Calculated properties

Task: estimate the r2SCAN result for SiO2 (P41212) (α-cristobalite structure, in tension along [001], other stresses relaxed) (remark: past the first instability in r2SCAN).
Answer: lateral strain in the [100] direction at 5% elongation 0.8 %, lateral strain in the [100] direction at 7.5% elongation 1.3 %, lateral strain in the [100] direction at 10% elongation 1.8 %, lateral strain in the [100] direction at 12.5% elongation 2.4 %, lateral strain in the [100] direction at 15% elongation 2.3 % and lateral strain in the [100] direction at 15.6% elongation 2.1 %

Q: What does r2SCAN give for cadmium telluride (F-43m) ([100] compression with full transverse and shear relaxation)?
A: The lateral strain normal to both the load axis and [010] at 0.8% axial compression is 0.3 %, the lateral strain normal to both the load axis and [010] at 2% axial compression is 0.8 %, the lateral strain normal to both the load axis and [010] at 4% axial compression is 1.7 %, the lateral strain normal to both the load axis and [010] at 6% axial compression is 2.5 %, the lateral strain normal to both the load axis and [010] at 8% axial compression is 3.4 % and the lateral strain normal to both the load axis and [010] at 10% axial compression is 4.2 %.

Task: estimate the r2SCAN result for ordered Mn-for-In substitution (1 per 8 In sites) in indium phosphide (F-43m) (neutral In<sub>7</sub>MnP<sub>8</sub> supercell, space group F-43m, uniaxial tension along [111], all other stress components relaxed).
Answer: lateral strain ε<sub>lat</sub> normal to the plane containing the load axis and [1-10] at 15% longitudinal tensile strain -2.6 %, lateral strain ε<sub>lat</sub> normal to the plane containing the load axis and [1-10] at 17.5% longitudinal tensile strain -2.7 %, lateral strain ε<sub>lat</sub> normal to the plane containing the load axis and [1-10] at 20% longitudinal tensile strain -2.6 % and lateral strain ε<sub>lat</sub> normal to the plane containing the load axis and [1-10] at 22.5% longitudinal tensile strain -2.4 %

Task: estimate the r2SCAN result for zirconia (P4<sub>2</sub>/nmc) (tetragonal phase, pulled along [100] with every other stress component zero) (remark: past the first instability in r2SCAN).
Answer: lateral strain ε<sub>lat</sub> normal to the plane containing the load axis and [010] at 2.5% longitudinal tensile strain -0.2 %, lateral strain ε<sub>lat</sub> normal to the plane containing the load axis and [010] at 5% longitudinal tensile strain -0.2 %, lateral strain ε<sub>lat</sub> normal to the plane containing the load axis and [010] at 7.5% longitudinal tensile strain 0.1 %, lateral strain ε<sub>lat</sub> normal to the plane containing the load axis and [010] at 10% longitudinal tensile strain 0.4 %, lateral strain ε<sub>lat</sub> normal to the plane containing the load axis and [010] at 12.5% longitudinal tensile strain 1.2 % and lateral strain ε<sub>lat</sub> normal to the plane containing the load axis and [010] at 15% longitudinal tensile strain 2.4 %

Q: What does r2SCAN give for boron arsenide (F-43m) (tensile axis ∥ [211], all other σ<sub>ij</sub> = 0)?
A: The lateral strain ε<sub>lat</sub> normal to the plane containing the load axis and [01-1] at 15% longitudinal tensile strain is -1.2 %, the lateral strain ε<sub>lat</sub> normal to the plane containing the load axis and [01-1] at 16.2% longitudinal tensile strain is -1.2 %, the lateral strain ε<sub>lat</sub> normal to the plane containing the load axis and [01-1] at 17.5% longitudinal tensile strain is -1.3 %, the lateral strain ε<sub>lat</sub> normal to the plane containing the load axis and [01-1] at 18.1% longitudinal tensile strain is -1.3 %, the lateral strain ε<sub>lat</sub> normal to the plane containing the load axis and [01-1] at 18.8% longitudinal tensile strain is -1.3 % and the lateral strain ε<sub>lat</sub> normal to the plane containing the load axis and [01-1] at 20% longitudinal tensile strain is -1.2 %.

Task: estimate the r2SCAN result for nickel monoaluminide (Pm-3m) (tensile axis ∥ [221], all other σ<sub>ij</sub> = 0).
Answer: lateral strain in the [1-10] direction at 1% elongation 0.1 %, lateral strain in the [1-10] direction at 2.5% elongation 0.1 %, lateral strain in the [1-10] direction at 5% elongation 0.2 % and lateral strain in the [1-10] direction at 7.5% elongation 0.2 %

Task: estimate the r2SCAN result for ordered Te-for-N substitution (1 per 8 N sites) in aluminum nitride (P6<sub>3</sub>mc) (wurtzite, charge-neutral Al<sub>8</sub>N<sub>7</sub>Te supercell, space group P3m1, uniaxial tension along [0001], other stress components relaxed).
Answer: lateral strain in the [2-1-10] direction at 1% elongation -0.2 %, lateral strain in the [2-1-10] direction at 2.5% elongation -0.4 %, lateral strain in the [2-1-10] direction at 5% elongation -0.8 %, lateral strain in the [2-1-10] direction at 6.2% elongation -0.9 %, lateral strain in the [2-1-10] direction at 7.5% elongation -1.1 % and lateral strain in the [2-1-10] direction at 8.8% elongation -1.2 %

Task: estimate the r2SCAN result for hafnium oxide (Pca2<sub>1</sub>) (polar orthorhombic, axes b < c < a, uniaxial tension along [010], other stresses relaxed).
Answer: lateral strain ε<sub>lat</sub> normal to the plane containing the load axis and [100] at 1% longitudinal tensile strain -0.2 %, lateral strain ε<sub>lat</sub> normal to the plane containing the load axis and [100] at 2.5% longitudinal tensile strain -0.6 %, lateral strain ε<sub>lat</sub> normal to the plane containing the load axis and [100] at 5% longitudinal tensile strain -1.2 %, lateral strain ε<sub>lat</sub> normal to the plane containing the load axis and [100] at 7.5% longitudinal tensile strain -1.7 %, lateral strain ε<sub>lat</sub> normal to the plane containing the load axis and [100] at 10% longitudinal tensile strain -2.3 % and lateral strain ε<sub>lat</sub> normal to the plane containing the load axis and [100] at 12.5% longitudinal tensile strain -2.9 %

Task: estimate the r2SCAN result for AlAs (F-43m) (in compression along [111], other stresses relaxed).
Answer: lateral strain normal to both the load axis and [1-10] at 0.8% axial compression 0.2 %, lateral strain normal to both the load axis and [1-10] at 2% axial compression 0.4 %, lateral strain normal to both the load axis and [1-10] at 4% axial compression 0.8 %, lateral strain normal to both the load axis and [1-10] at 6% axial compression 1.3 %, lateral strain normal to both the load axis and [1-10] at 8% axial compression 1.8 % and lateral strain normal to both the load axis and [1-10] at 10% axial compression 2.3 %

Q: What does r2SCAN give for MgF2 (P42/mnm) (rutile-type structure, in tension along [100], other stresses relaxed)?
A: The lateral strain ε<sub>lat</sub> normal to the plane containing the load axis and [010] at 15% longitudinal tensile strain is -1.7 %, the lateral strain ε<sub>lat</sub> normal to the plane containing the load axis and [010] at 17.5% longitudinal tensile strain is -1.9 %, the lateral strain ε<sub>lat</sub> normal to the plane containing the load axis and [010] at 20% longitudinal tensile strain is -2.1 %, the lateral strain ε<sub>lat</sub> normal to the plane containing the load axis and [010] at 22.5% longitudinal tensile strain is -2.4 %, the lateral strain ε<sub>lat</sub> normal to the plane containing the load axis and [010] at 25% longitudinal tensile strain is -2.6 % and the lateral strain ε<sub>lat</sub> normal to the plane containing the load axis and [010] at 27.5% longitudinal tensile strain is -2.8 %.

Q: What does r2SCAN give for indium arsenide (F-43m) (relaxed [111] tensile loading at a fixed hydrostatic pressure of 8 GPa, with the pressurized crystal as the stress and strain reference)?
A: The lateral strain ε<sub>lat</sub> normal to the plane containing the load axis and [1-10] at 15% longitudinal tensile strain is -3.8 %, the lateral strain ε<sub>lat</sub> normal to the plane containing the load axis and [1-10] at 17.5% longitudinal tensile strain is -4.2 %, the lateral strain ε<sub>lat</sub> normal to the plane containing the load axis and [1-10] at 20% longitudinal tensile strain is -4.6 %, the lateral strain ε<sub>lat</sub> normal to the plane containing the load axis and [1-10] at 22.5% longitudinal tensile strain is -5.2 %, the lateral strain ε<sub>lat</sub> normal to the plane containing the load axis and [1-10] at 25% longitudinal tensile strain is -6.2 % and the lateral strain ε<sub>lat</sub> normal to the plane containing the load axis and [1-10] at 27.5% longitudinal tensile strain is -6.9 %.

Task: estimate the r2SCAN result for hafnium diboride (P6/mmm) (AlB<sub>2</sub> structure, under uniaxial tensile stress along [2-1-10]) (remark: past the first instability in r2SCAN).
Answer: lateral strain in the [0001] direction at 27.5% elongation -4.7 %, lateral strain in the [0001] direction at 30% elongation -4.8 % and lateral strain in the [0001] direction at 32.5% elongation -4.7 %

Task: estimate the r2SCAN result for vanadium aluminum carbide (P6<sub>3</sub>/mmc) (Mn+1AXn (MAX) phase, pulled along [10-10], remaining stress components fully relaxed).
Answer: lateral strain in the [-12-10] direction at 30% elongation -2.0 % and lateral strain in the [-12-10] direction at 32.5% elongation -2.1 %

Task: estimate the r2SCAN result for RuSi (Pm-3m) (in compression along [111], other stresses relaxed) (remark: past the first instability in r2SCAN).
Answer: transverse strain along [1-10] at 12% compressive strain 4.4 %, transverse strain along [1-10] at 14% compressive strain 5.1 %, transverse strain along [1-10] at 16% compressive strain 5.8 %, transverse strain along [1-10] at 18% compressive strain 6.5 %, transverse strain along [1-10] at 20% compressive strain 7.3 % and transverse strain along [1-10] at 22% compressive strain 8.1 %

Task: estimate the r2SCAN result for vanadium nitride (Fm-3m) (tensile axis ∥ [100], all other σ<sub>ij</sub> = 0) (remark: in r2SCAN the structure is unstable, or nearly so, even before it's strained; run without spin, though a magnetic state lies lower at the highest stress).
Answer: lateral strain ε<sub>lat</sub> normal to the plane containing the load axis and [010] at 1% longitudinal tensile strain -0.2 %, lateral strain ε<sub>lat</sub> normal to the plane containing the load axis and [010] at 2.5% longitudinal tensile strain -0.5 %, lateral strain ε<sub>lat</sub> normal to the plane containing the load axis and [010] at 5% longitudinal tensile strain -0.9 %, lateral strain ε<sub>lat</sub> normal to the plane containing the load axis and [010] at 7.5% longitudinal tensile strain -1.4 %, lateral strain ε<sub>lat</sub> normal to the plane containing the load axis and [010] at 10% longitudinal tensile strain -1.8 % and lateral strain ε<sub>lat</sub> normal to the plane containing the load axis and [010] at 12.5% longitudinal tensile strain -2.1 %

Task: estimate the r2SCAN result for palladium monosilicide (Pnma) (MnP-type, b < a < c, uniaxial tension along [100], all other stress components relaxed) (remark: past the first instability in r2SCAN).
Answer: lateral strain in the [010] direction at 15% elongation -11.4 %, lateral strain in the [010] direction at 17.5% elongation -13.2 % and lateral strain in the [010] direction at 20% elongation -14.9 %

Q: What does r2SCAN give for zinc oxide (P6<sub>3</sub>mc) (hexagonal wurtzite, uniaxial [0001] tension superimposed on a constant hydrostatic tensile preload of 2 GPa, other stresses relaxed, stress and strain zeroed after preloading)?
A: The lateral strain in the [2-1-10] direction at 15% elongation is -3.2 %, the lateral strain in the [2-1-10] direction at 15.6% elongation is -3.1 %, the lateral strain in the [2-1-10] direction at 16.2% elongation is -3.0 % and the lateral strain in the [2-1-10] direction at 17.5% elongation is -0.6 %.

Q: What does r2SCAN give for trinickel silicide (Pm-3m) (L12-ordered, fully relaxed [100] tensile test) (remark: run without spin, though a magnetic state lies lower at the highest stress; past the first instability in r2SCAN)?
A: The lateral strain in the [010] direction at 5% elongation is -1.5 %, the lateral strain in the [010] direction at 7.5% elongation is -2.0 %, the lateral strain in the [010] direction at 10% elongation is -2.5 %, the lateral strain in the [010] direction at 12.5% elongation is -2.9 %, the lateral strain in the [010] direction at 15% elongation is -3.3 % and the lateral strain in the [010] direction at 17.5% elongation is -3.7 %.

Q: What does r2SCAN give for CdSe (P63mc) (wurtzite structure, in tension along [0001], other stresses relaxed)?
A: The lateral strain in the [2-1-10] direction at 1% elongation is -0.3 %, the lateral strain in the [2-1-10] direction at 2.5% elongation is -0.8 %, the lateral strain in the [2-1-10] direction at 5% elongation is -1.5 %, the lateral strain in the [2-1-10] direction at 7.5% elongation is -2.2 %, the lateral strain in the [2-1-10] direction at 10% elongation is -2.7 % and the lateral strain in the [2-1-10] direction at 12.5% elongation is -3.2 %.

Q: What does r2SCAN give for trimolybdenum silicide (Pm-3n) (Cr<sub>3</sub>Si structure, under uniaxial tensile stress along [111])?
A: The lateral strain ε<sub>lat</sub> normal to the plane containing the load axis and [1-10] at 15% longitudinal tensile strain is -3.9 %, the lateral strain ε<sub>lat</sub> normal to the plane containing the load axis and [1-10] at 17.5% longitudinal tensile strain is -4.5 %, the lateral strain ε<sub>lat</sub> normal to the plane containing the load axis and [1-10] at 20% longitudinal tensile strain is -5.1 %, the lateral strain ε<sub>lat</sub> normal to the plane containing the load axis and [1-10] at 22.5% longitudinal tensile strain is -5.8 % and the lateral strain ε<sub>lat</sub> normal to the plane containing the load axis and [1-10] at 25% longitudinal tensile strain is -6.5 %.

Task: estimate the r2SCAN result for zinc sulfide (P6<sub>3</sub>mc) (hexagonal wurtzite, tensile loading parallel to [2-1-10], cell otherwise free to deform).
Answer: lateral strain in the [0001] direction at 30% elongation -7.2 % and lateral strain in the [0001] direction at 32.5% elongation -7.3 %

Task: estimate the r2SCAN result for tungsten carbide (P-6m2) (WC-type phase, compressed in the [2-1-10] direction under uniaxial stress conditions).
Answer: lateral strain normal to both the load axis and [0001] at 0.8% axial compression 0.2 %, lateral strain normal to both the load axis and [0001] at 2% axial compression 0.6 %, lateral strain normal to both the load axis and [0001] at 4% axial compression 1.1 %, lateral strain normal to both the load axis and [0001] at 6% axial compression 1.7 %, lateral strain normal to both the load axis and [0001] at 8% axial compression 2.2 % and lateral strain normal to both the load axis and [0001] at 10% axial compression 2.5 %

Task: estimate the r2SCAN result for disilicon dinitride oxide (Cmc2<sub>1</sub>) (sinoite structure (lattice parameters c < b < a), tension along [001] under uniaxial stress).
Answer: lateral strain in the [100] direction at 15% elongation -3.3 %, lateral strain in the [100] direction at 17.5% elongation -4.3 %, lateral strain in the [100] direction at 20% elongation -5.0 %, lateral strain in the [100] direction at 22.5% elongation -6.1 % and lateral strain in the [100] direction at 25% elongation -6.7 %

Q: What does r2SCAN give for niobium nitride (Fm-3m) (uniaxial tension along [100] superimposed on a constant hydrostatic tensile stress of 2 GPa, other stress components relaxed, stress and strain relative to the hydrostatic state) (remark: in r2SCAN the structure is unstable, or nearly so, even before it's strained)?
A: The lateral strain in the [010] direction at 1% elongation is -0.2 %, the lateral strain in the [010] direction at 2.5% elongation is -0.4 %, the lateral strain in the [010] direction at 5% elongation is -0.9 %, the lateral strain in the [010] direction at 7.5% elongation is -1.3 %, the lateral strain in the [010] direction at 10% elongation is -1.7 % and the lateral strain in the [010] direction at 12.5% elongation is -2.1 %.